the gas-phase oxidative addition IrCl3 + CH3OH → IrH(CH3O)Cl3; ωB97M-V//ωB97X-D3(BJ) (remark: this method missed its lab check on activation energies; strong spin-orbit coupling is left out); Δ‡H at 298 K (triplet PES, referenced to separated reactants): 56.9 kJ mol⁻¹
the aqueous cleavage of the Si-O bond of Si(OH)F2-OSiH3 (a cluster model of SiO2) by water, 6 further explicit waters, in pure water, associative path; r2SCAN-D4/SMD//B3LYP-D4 (remark: this method missed its lab check; the change with temperature is unreliable); log10(k_Eyring/s⁻¹) per bond at 80 °C in pure water: 7.3; log10(k_Eyring/s⁻¹) per bond at 160 °C in pure water: 6.7
Ga1 In1 O4 Zn1 (P2/m), Li-W pair (Li_Zn–W_In), Ga and Zn ordered in rows, charge 0, spin 1, on the In site with 6 O at a mean 2.19 Å, about C1 symmetry, nucleus: In with 6 O at 2.14 to 2.24 Å, 3.35 Å from the atom with the most spin; PBEsol on HSE06 geometries (remark: sensitive to the k-mesh; the isotropic part lacks core polarization); ¹¹⁵In isotropic hyperfine constant: 413 MHz; anisotropic ¹¹⁵In hyperfine interaction constant b (A∥ = a + 2b): 2.35 MHz
alpha-Al₂O₃ (R-3c), Cd incorporated on the Al sublattice (Cd_Al), charge +1, spin 1, about C3 symmetry, nucleus: Al with 6 O at 1.84 to 2.01 Å, 2.01 Å from the atom with the most spin; DD-PBE0 on HSE06 geometries (remark: the isotropic part lacks core polarization); isotropic hyperfine parameter a for ²⁷Al: -6.53 MHz; ²⁷Al anisotropic hyperfine constant b (A∥ = a + 2b): 0.16 MHz
ordered GeSe₀.₂₅S₀.₇₅ (P-1), Bi incorporated on the S sublattice (Bi_S), alloy with ordered site occupancy, 2i crystallographic site with 3 adjacent germanium atoms, 2.43 Å away on average; r2SCAN+rVV10 (remark: this charge state isn't settled); Bader charge on Bi for defect charge state q = +1: 0.18 e
amorphous oxide of In and Zn in the atomic ratio 1:1, O atom (neighbours Zn at 1.90 Å (which has 4 O), Zn at 1.95 Å (4 O), Zn at 1.99 Å (4 O), In at 2.25 Å (5 O); 2.86 Å from the defect) at interstitial H (charge -1; as H on metal; nearest metals In at 1.8 Å, In at 2.7 Å, Zn at 2.9 Å, In at 2.9 Å and Zn at 3.5 Å); DFT (r2SCAN) (remark: such values missed their lab check; a learned potential made the glass; the structure isn't a minimum in HSE06; usually not the lowest form at this charge); ¹⁷O quadrupolar coupling constant C_Q: -2.55 MHz; electric field gradient asymmetry parameter: 0.65
Cr at the Σ5 (001) twist grain boundary in fcc Rh, one solute atom per 0.72 nm²; DFT (PBEsol) (remark: the same calculation in r2SCAN missed its lab check); E_seg at the most favorable segregation site, relative to a substitutional site in bulk Rh (negative if bound): -0.12 eV
α-cristobalite SiO2(101) with 4.9 single silanols per nm², band of the O-H stretch of weakly hydrogen-bonded OH bonded to Si (one mode per cell) at the reacting site after the step O-HfCl3* + glycol → O-HfCl2(OCH2CH2OH)* + HCl (earlier: HfCl4 binds at O-H and loses Cl as HCl), 1.6 nm² cell; rev-vdW-DF2 (remark: such values missed their lab check in r2SCAN+rVV10; the product may have lower forms); harmonic vibrational wavenumber ν̃: 3607 cm⁻¹
gaseous dmap, name: 1-dimethylamino-2-propoxyl radical; binary-encounter-Bethe (BEB) theory on Hartree-Fock orbitals with an ωB97M-V threshold (remark: not checked against measurements); ⟨σ_ion v⟩ for Maxwellian electrons at kT_e = 2 eV: 3.7e-16 m³/s; ⟨σ_ion v⟩ for Maxwellian electrons at kT_e = 3 eV: 2.7e-15 m³/s
substitutional Ga at the Ti site 0.2 Å below the Si/Ti-terminated Ti₅Si₃(0001) surface; RPBE on rescaled rev-vdW-DF2 geometries (remark: the same calculation in rev-vdW-DF2 missed its lab check on pure metals); substitutional incorporation energy (Ga source: gaseous GaH₃ minus 3/2 H₂, Ti sink: crystalline Ti): -0.91 eV; segregation energy relative to the equivalent site 5.1 Å below the surface (negative if this site is favored): -1.50 eV
clean Si₀.₅Ge₀.₅(001)-(2×1) surface, pseudomorphically strained to Si (−2.0% strain), reaction Sn (adatom) + Si (top layer) → Sn (top layer) + Si (adatom) (an adatom's exchange into the top layer), 2.36 nm² surface cell; r2SCAN+rVV10 (remark: a structure isn't fully relaxed; one random arrangement of the alloy); ΔZPE‡: -0.03 eV
α-In₂Se₃-type monolayer of Ga₂SSe₂ (S-Ga-Se-Ga-Se from the bottom), polar form: 4-fold metal down, uniform switching, fixed cell, starting 4-fold down and 6-fold up, s = path length over all atoms; r2SCAN+rVV10 (remark: not checked against measurements); electrostatic potential jump across the slab at s = 0.34 Å, top minus bottom vacuum: -1.14 V; electrostatic potential jump across the slab at s = 0.67 Å, top minus bottom vacuum: -0.99 V; electrostatic potential jump across the slab at s = 1 Å, top minus bottom vacuum: -0.75 V; electrostatic potential jump across the slab at s = 1.33 Å, top minus bottom vacuum: -0.47 V; electrostatic potential jump across the slab at s = 1.65 Å, top minus bottom vacuum: -0.20 V; electrostatic potential jump across the slab at s = 1.97 Å, top minus bottom vacuum: 0.05 V
amorphous oxide of Ga and Zn in the atomic ratio 5:1, O atom (bonded to 3 Ga; 3.38 Å from the defect) at interstitial H (charge -1; as a hydroxyl; nearest metals Ga at 2.3 Å, Ga at 2.3 Å, Zn at 3.0 Å, Ga at 3.0 Å and Ga at 3.1 Å); DFT (r2SCAN) (remark: not checked against measurements; a learned potential made the glass; the structure isn't a minimum in HSE06; metals trap two of the electrons; without the cell's charged background, about 0.2 eV higher per unit of positive charge; with the core hole its sign may differ); initial-state chemical shift of the O 1s binding energy from its mean in the defect-free film: 0.11 eV; defect-induced initial-state shift in the O 1s binding energy of the same atom: -0.55 eV
amorphous indium gallium zinc oxide with an atomic ratio of In:Ga:Zn = 3:2:1, O atom (neighbours Zn at 1.98 Å (which has 4 O), In at 2.09 Å (5 O), In at 2.15 Å (5 O), In at 2.43 Å (5 O); 2.58 Å from the defect) at interstitial H (charge -1; as H on metal; nearest metals Zn at 1.8 Å, In at 1.8 Å, In at 2.7 Å, Zn at 3.3 Å and Zn at 3.3 Å); DFT (r2SCAN) (remark: not checked against measurements; a learned potential made the glass; usually not the lowest form at this charge; without the cell's charged background, about 0.2 eV higher per unit of positive charge; with the core hole its sign may differ); initial-state chemical shift of the O 1s binding energy from its mean in the defect-free film: 0.02 eV; defect-induced initial-state shift in the O 1s binding energy of the same atom: -0.56 eV
excess oxygen atom in a-Ti₄₇N₃₃O₂₀, one simulation box, in the deepest energy well, surrounded by Ti at 1.97, 1.98, 2.08 and 2.19 Å; DFT (r2SCAN) (remark: a most stable site has a host atom moved to another place, and a lower one may have been missed; a learned potential made the glass); lowest of the three local vibrational mode (LVM) frequencies of O in the frozen host: 334 cm⁻¹; rigid-host ν_vib(O) for the middle of the three modes: 449 cm⁻¹; ν_max of the three O modes (host fixed): 519 cm⁻¹
homogeneous gas-phase protolytic reaction between MoI₄ and CH₃OH producing Mo(CH₃O)I₃ and HI; transition-state theory with Eckart tunneling on r2SCAN-D4//ωB97X-D3(BJ) (remark: the same calculation in ωB97M-V missed its lab check on rates); log10 k at 100 °C (high-pressure limit, k in cm³ molecule⁻¹ s⁻¹): -17.7; log10 k at 200 °C (high-pressure limit, k in cm³ molecule⁻¹ s⁻¹): -16.9; log10 k at 300 °C (high-pressure limit, k in cm³ molecule⁻¹ s⁻¹): -16.3; log10 k at 400 °C (high-pressure limit, k in cm³ molecule⁻¹ s⁻¹): -15.8
reaction Zr(CH3O)(MeCp)2* → Zr(CH3O)(MeCp)* + (MeCp)* on Si-terminated ZrSi2(021) (axes c < a < b); harmonic transition-state theory on optB88-vdW//rev-vdW-DF2 (remark: the same calculation in rev-vdW-DF2 missed its lab check on barriers; a much lower path may exist); base-10 logarithm of the forward reaction rate constant in s⁻¹ at 200 °C: 1.7; base-10 logarithm of the forward reaction rate constant in s⁻¹ at 300 °C: 3.7; base-10 logarithm of the forward reaction rate constant in s⁻¹ at 400 °C: 5.1; log10 of the reverse rate constant in s⁻¹ at 300 °C, per site at unit coverages: -1.7
Co1 Si2 Y1 (Cmcm); RPBE (remark: not checked against measurements); (ħω_p,a)²: 22.7 eV²; b-axis Drude plasma energy squared: 7.46 eV²; (ħω_p,c)²: 30.8 eV²
the reaction Mo((CH3)3CN)2Cl2* → Mo((CH3)3CN)2Cl* + Cl* on Mo(110) precovered with 11.4 Si per nm², 1.75 nm² cell; RPBE//rev-vdW-DF2 (remark: the surface itself rearranges); TS energy vs. gas-phase reactant: 0.55 eV
4H-SiC (P63mc), Al on C's site, 4H polytype, hexagonal (h) C site, charge +4, 1 unpaired electron, Al relaxed off the site, like an interstitial beside a vacancy, no free-carrier scattering, 1e20 defects/cm³, averaged over directions; HSE06 (partly with r2SCAN force constants) + T-matrix and Boltzmann transport (remark: the same calculation in r2SCAN missed its lab check on dopants that give free carriers; leaves out scattering by the defect's spin or reorientation; rough, as its electronic state depends on the k-points); lattice thermal conductivity κL at 300 K in the mass-only approximation for defect scattering: 408 W/m·K
gaseous SbCl3(py), name: trichloro(pyridine)antimony; G0W0@ωB97X-D3(BJ)//ωB97X-D3(BJ) (remark: not checked against measurements); binding energy of occupied level 8 counted down from the HOMO, degenerate levels counted once: 12.7 eV; binding energy of occupied level 9 counted down from the HOMO, degenerate levels counted once: 13.1 eV; binding energy of occupied level 10 counted down from the HOMO, degenerate levels counted once: 13.4 eV; binding energy of occupied level 11 counted down from the HOMO, degenerate levels counted once: 13.8 eV; binding energy of occupied level 12 counted down from the HOMO, degenerate levels counted once: 14.5 eV; binding energy of occupied level 13 counted down from the HOMO, degenerate levels counted once: 15.0 eV
Si-O bond breaking by H₃PO₄(aq) in SiO₂ modeled as a Si(OH)₂F-OSiH₃ cluster, 2 additional explicit water molecules, 1 M etchant, associative mechanism; r2SCAN-D4/SMD//B3LYP-D4 (remark: this method missed its lab check; in ωB97M-V/SMD it lies below a neighboring minimum, so is no barrier from that side); relative Gibbs energy of TS3 (Si-O scission, 25 °C, separated reactants = 0): 47.2 kJ mol⁻¹
the reaction Ru(CH2CHCH2)2(cod)* → Ru(CH2CHCH2)2* + cod* on Ru(0001) precovered with 1.9 CH2CHCH2 per nm², 1.59 nm² cell, cod: 1,5-cyclooctadiene; harmonic transition-state theory on rev-vdW-DF2 (remark: this method missed its lab check on clean surfaces' barriers; DFT didn't follow the whole path; the saddle is mainly another motion than the bond's breaking; may be too fast, as any rise to the separated fragments isn't counted); base-10 logarithm of the forward reaction rate constant in s⁻¹ at 200 °C: -5.6; base-10 logarithm of the forward reaction rate constant in s⁻¹ at 300 °C: -2.0; base-10 logarithm of the forward reaction rate constant in s⁻¹ at 400 °C: 0.5; base-10 logarithm of the reaction probability per incident gas molecule at 300 °C, if not blocked by the layer: -8.0
O vacancy with 2 F atoms added near the interface between amorphous Al₂O₃ and β-Ga₂O₃(-201), at a depth of 1.1 Å in amorphous Al₂O₃ from interface 1; hybrid DFT (HSE06) (remark: one site in one model; a lower structure may be missing; not checked against measurements); binding energy (positive if bound) relative to 2 separate atoms of interstitial F 5.2 Å into the amorphous Al2O3 (Fermi level at the VBM of β-Ga2O3): 4.81 eV